Computed values

MACE-MPA-0 (machine-learned potential) predicts that NbTaCo3Ag (R3m) has a formation energy of 0.15 eV per atom. PBEsol+DMFT predicts that ZrTiMn2Co2Ga2 (P-4m2, No. 115) (superlattice with 1/1 periodicity) has a maximum long-time d-shell magnetic moment in the paramagnetic phase of 1.498 μB, a largest equal-time local magnetic moment of any d shell of 2.297 μB and a mass enhancement m*/m of 2.199. LDA gives niobium diboride (R-3m, No. 166) a calculated band gap E_g of 0.00 eV. As measured, NbB2 (AlB2 type, P6/mmm) has a band gap of 0 eV (a metal, no gap). PET-OMat-S (machine-learned potential) predicts that indium monochloride (Fm-3m, No. 225) has a formation energy of -0.95 eV per atom. Measurements on InCl (cubic, P213) find a formation enthalpy of -0.964 eV/atom.